Formula, Space group, Case, Theory, γ_surf [J/m2]
triclinic In₃SbSe₆, P1̄, (012) surface plane, r²SCAN+rVV10, 0.28